Calculations on a sheet of monoclinic Sn2SSe3 (Pm) (1 monolayer) with PBE+D3(BJ) yield a cleavage energy of 0.3 J/m2.
With GGA-PBE, we obtain for the (11-20) surface of CoFe (R-3m) (5.1 Å film) a surface energy of 2.3 J/m2.
Calculations on the (110) face of tetragonal MnFe2Co (P4mm) (8.0 Å thick) with rev-vdW-DF2 yield a net magnetic moment of 2.2 μB/atom.
Calculations on rock-salt TiN (Fm-3m) with vdW-DF-C09 yield a density of states within about 0.2 eV of the Fermi level of 0.398 states/eV per atom and a mean Fermi velocity of 7.420 10⁵ m/s.
With DFT-LDA, we obtain for a sheet of monoclinic Sn2SSe2Te (Pm) (1 monolayer) a density of states within about 0.2 eV of the Fermi level of 0.154 states/eV per atom.
Calculations on the (001) surface of rutile HfO2 (P42/mnm) (4.9 Å film) with GGA-PBE yield a mean distance to the nearest neighbour of 2.005 Å, a distance between the film's outermost nuclei of 3.097 Å and a shortest distance between two atoms of 1.986 Å.
With DFT-LDA, we obtain for the (010) face of orthorhombic ZrHf3O8 (Cmmm) (6.9 Å thick) an ionization energy of 7.7 eV.
Calculations on rock-salt InN (Fm-3m) with DFT-LDA (remark: doubtful) yield a density of states within about 0.4 eV of the Fermi level of 0.041 states/eV per atom.
With PBE+D3(BJ), we obtain for monoclinic HfZr2SnS8 (Cm) a volume of 22 Å³/atom.
With PBE+D4, we obtain for the (11-20) surface of MgCdSSe (R3m) (8.3 Å film) an ionization energy of 6.2 eV.
Calculations on the (110) face of orthorhombic Pb2OFCl (Cmme) (8.0 Å thick) with GGA-PBEsol yield an ionization energy of 5.6 eV.
With GGA-PBE, we obtain for the (001) face of B20 CoGe (P213) (7.0 Å thick) a surface energy of 1.3 J/m2.
With MACE-MPA-0 (machine-learned potential), we obtain for the (010) face of orthorhombic TiCoSi4 (Amm2) (5.2 Å thick) (remark: doubtful: the cell's symmetry or starting geometry may have kept it from a lower structure) a surface energy of 1.4 J/m2.
With SCAN, we obtain for substitutional indium in Pd (1/27 substitution) (remark: doubtful) a density of states within about 0.4 eV of the Fermi level of 1.321 states/eV per atom.
With HSE, we obtain for a sheet of HfSn3Te6S2 a theoretical band gap of 0.0 eV.
Calculations on the (001) surface of Ge2Si (C2/c) (16.2 Å film, hydrogen-capped) with GGA-PBEsol yield a theoretical smallest direct gap of 0.702 eV.
Calculations on monoclinic In3Al2Sb5 (Cm) with PET-OMAD-S (machine-learned potential) yield a volume of 32 Å³/atom.
Calculations on orthorhombic Hf2TiN3 (Immm) with r²SCAN (remark: doubtful: it includes the strain energy of another functional's geometry) yield a formation energy of -2.0 eV/atom.
With GGA-PBEsol, we obtain for YLu3Ni4Sb4 (P-43m) a volume of 20 Å³/atom.
Calculations on a sheet of BiSbS3 with DFT-LDA yield an electron affinity of 5.3 eV.
With PET-MAD-S 1.6 (machine-learned potential), we obtain for the (11-20) face of rhombohedral GeSiCSn (R3m) (5.7 Å thick) a surface energy of 1.3 J/m2.
With r2SCAN+rVV10, we obtain for rhombohedral In2GaAlO6 (R3) a mean electron effective mass of 0.26 m_e.
Calculations on the (010) surface of alpha-V2O5 (Pmmn) (11.5 Å film) with PBE+U yield an ionization energy of 6.3 eV.
Calculations on a neutral native hafnium interstitial in orthorhombic HfTiO4 (Pmc21) (simulation box of 24 atoms) with LDA+U yield a net spin moment of the cell of 0.000 μB and a largest spin moment on one atom of 0.696 μB.